Computed values

B2GP-PLYP-D3(BJ)//ωB97X-D3(BJ) gives the electron-attachment-induced fragmentation of vapor-phase NiHCl into NiH⁻ and neutral Cl (remark: not checked against measurements; a ground state's spin is unsure) a thermochemical threshold energy at 0 K of 3.39 eV.
transition-state theory on rev-vdW-DF2//r²SCAN+rVV10 predicts that the reaction [CH3O3S]* + MoCl5 → Cl* + [CH3O3S]MoCl4 at a full inhibitor layer of methanesulfonic acid (bound by MeSO3H + OH* → CH3SO3* + H2O; 3.4 per nm²), less one molecule per cell, on amorphous SiO₂ surface with an OH density of 4.1 nm⁻² (A = 1.45 nm², P = 10 Pa) (remark: not checked against measurements; a higher saddle may lie on the way; from a constrained structure, not a true saddle; one patch of a glass that a learned potential made; the slab has a lower form; with estimated vibrations) has a log10 of the net rate per site in s⁻¹, ignoring competing reactions (250 °C) of -6.0, a log10 of the net rate per site in s⁻¹, ignoring competing reactions (400 °C) of -4.9 and a log10 of the net rate per site in s⁻¹, ignoring competing reactions (550 °C) of -4.2.
rev-vdW-DF2 predicts that CH₃CH₂CHCH₂(ads) → CH₃CHCHCH₂(ads) + H(ads) on the Ir(111) surface (remark: this method missed its lab check) has an activation barrier from the adsorbed reactant of 0.45 eV and an energy of the transition state relative to the gas-phase reactant of -0.97 eV.
PBEsol gives N_O in a-HfO₂ between tungsten electrodes with (110) surfaces (d = 1.1 Å from the electrode's outermost plane, interface 1, 1 Hf + 3 W coordination, 8.8×10¹³ cm^-2) (remark: one site in one model; not checked against measurements) a formation energy at the electrode's Fermi level (against N2 molecules and O2 molecules) of 1.69 eV.
r²SCAN+rVV10//rev-vdW-DF2 gives the step in which adsorbed MoCl₅ and adsorbed SiH₃ react to give adsorbed MoCl₄ and adsorbed SiH₃Cl on Si-terminated Mo₃Si(110) (remark: this method puts whole depositions too far uphill) a reaction energy (each species adsorbed separately) of -0.30 eV.
r²SCAN on r²SCAN+rVV10 geometries gives a C atom (in C2H5; bonded to 3 H and C) of the adsorbed product of the step ZnEt2 → ZnEt* + Et* on adsorbate-free Ru (0001) facet (adsorbate coverage of 0.99 per nm²) (remark: the product may have lower forms) a Bader charge of C (ground state) of 0.00 e, a Bader charge of C (with the core hole, counting its charge) of -1.08 e and an adsorbate's gain of Bader electrons with the core hole (which overstates the charge transfer) of 0.57.
r²SCAN+rVV10//rev-vdW-DF2 predicts that Ti(C₂H₅)(CH₃)Cl₂* → Ti(C₂H₄)(CH₃)Cl₂* + H* on the Al-terminated Al₃Ti(110) surface (remark: the same calculation in rev-vdW-DF2 missed its lab check; further bonds break past the saddle) has an activation barrier from the adsorbed reactant of 1.09 eV.
r²SCAN+rVV10//rev-vdW-DF2 predicts that SiCl₂N(CH₃)₂(ads) on CoSi(100) with Co/Si termination (remark: the same calculation in rev-vdW-DF2 missed its lab check; the slab's lower magnetic state isn't used) has a formation energy (against CH4(g), NH3(g), SiH4(g), HCl(g) and H2(g)) of -2.33 eV.
DD-PBE0 on HSE06 geometries predicts that a Fe interstitial defect in α-aluminum oxide (charge +3, spin 1/2, about Ci symmetry, nucleus: Fe with 6 O at 1.88 to 1.89 Å and 2 Al at 2.27 Å, part of the defect and with the most spin) has a net spin on the atom (in its Voronoi cell) of 0.987 electrons.
r²SCAN+rVV10 gives the reaction O-Hf(NMe2)3* → O-HfH(NMe2)2* + MeN=CH2 (β-hydride elimination; following O-H* + Hf(NMe2)4 → O-Hf(NMe2)3* + HNMe2; the grafted Hf is bonded to two O of the surface) on hydroxylated (1̄11) surface of monoclinic HfO₂, bearing 2.3 terminal and 2.3 bridging OH groups per square nanometre (periodic surface cell, 1.31 nm²) a length of the new Hf-H bond in the product of 1.91 Å.
RPBE on r²SCAN geometries predicts that Mo-site Au in MoSi₂ (molybdenum disilicide) in I4/mmm (Δμ_i ≤ 0 and vacancy E_f ≥ 0 as the only bounds on the rich limits, no limits from other compounds) (remark: not checked against measurements; may not be converged with the cell's size) has a solution energy (Mo-rich, Au from bulk Au) of 3.82 eV and a solution energy (Si-rich, Au from bulk Au) of 2.44 eV.
r²SCAN gives an O atom (bonded to 1 In, 1 Ga and 2 Zn; 2.82 Å from the defect) at an O vacancy (charge 0; the missing O was bonded to 2 In and 2 Zn; nearest metals Zn at 1.5 Å, Zn at 1.9 Å, In at 1.9 Å, In at 2.4 Å and Ga at 3.5 Å) in amorphous InGaZnO4 (cooled at 270 K/ps) (remark: not checked against measurements; a learned potential made the glass; with the core hole its sign may differ) an initial-state O 1s binding-energy shift (relative to its element's mean in the defect-free film) of 0.20 eV and an initial-state O 1s binding-energy shift (relative to the same atom without the defect) of 0.14 eV.